DFT results

Q: What does HSE06 hybrid DFT give for rhombohedral InBi3S6 in R3m, no. 160?
A: The calculated min. direct gap is 1.45 eV and the calculated band-gap energy (incl. SOC) is 0.81 eV.

Task: estimate the r2SCAN meta-GGA result for the Al_i defect in monoclinic Pt8RhRe2 in C2/m, no. 12.
Answer: insertion voltage for a single Al atom -0.51 V, volume occupied by a single inserted Al atom 24.0 Å³ and ΔM_tot of the cell on adding one Al atom 0.00 Bohr magnetons